formula & symmetry & case & method & remark & result \\
\hline
lead(IV) oxide & Pnma, No. 62 & Ru dopant on a Pb site, sublattice concentration 1/8 & LDA & - & D(E) averaged from about 0.4 eV below to about 0.4 eV above E$_{F}$ 0.180 states/eV per atom \\
Al$_{4}$Ni$_{5}$Zr & P4/mmm, No. 123 & - & PET-OMat-S (machine-learned potential) & - & elastic tensor component C$_{44}$ 95.88 GPa; Hill-averaged Poisson ratio 0.338 \\
AsRhSr & P6$_{3}$/mmc, No. 194 & - & AM05 & - & D(E) averaged from about 0.4 eV below to about 0.4 eV above E$_{F}$ 0.776 states/eV per atom \\
GeHf$_{2}$N & P6$_{3}$/mmc, No. 194 & - & GGA-PBEsol & - & formation energy -1.23 eV/atom \\
BaMg$_{2}$S$_{3}$ & Immm, No. 71 & - & PET-OMat-S (machine-learned potential) & - & volume 23.5 Å³ per atom \\
MoS$_{2}$Te$_{2}$W & P$\bar{3}$m1, No. 164 & neutral vacant Te site (site 2 of 2), 48-atom host supercell, chemical potentials taken from the elemental phases & MS1 & doubtful: it includes the strain energy of another functional's geometry & ΔE$_{f}$ 1.79 eV \\
CuRh$_{3}$Zn$_{2}$ & - & (010)-oriented slab, roughly 13 Å in thickness, a {110} face of the cubic parent, outermost copper substituted with gold & HSE & - & calculated bandgap 0.00 eV \\
Ba$_{4}$Hf$_{3}$O$_{10}$ & I4/mmm, No. 139 & Pb dopant on a Ba site (9-fold site), sublattice concentration 1/8 & GGA-PBEsol & - & substitution energy E$_{sub}$ 3.81 eV \\
ScSbTe3 & Pnma & - & r²SCAN & - & unit-cell parameter a 10.61 angstrom; b 4.225 angstrom; lattice constant c 15.03 angstrom \\
NbCo2Ni & R-3m & (0001) surface, 18.5 Å film & r²SCAN & - & net spin moment 0.27 Bohr magnetons per atom \\
HfLa$_{3}$Sb$_{5}$ & P6$_{3}$/mcm, No. 193 & neutral Sb antisite on the Hf site, 36-atom host supercell, chemical potentials taken from the elemental phases & GGA-PBEsol & - & ΔE$_{f}$ 2.65 eV \\
wolframite-type MgMoO4 & P2/c & Ta substituting for Mo, 1 in 4 & r²SCAN & - & unit-cell parameter a 4.681 angstrom; b 5.717 angstrom; lattice constant c 4.934 angstrom; mean dopant–neighbour distance over the 4 closest atoms 1.923 angstrom; per-atom volume change ΔV/V$_{0}$ 1.313 % \\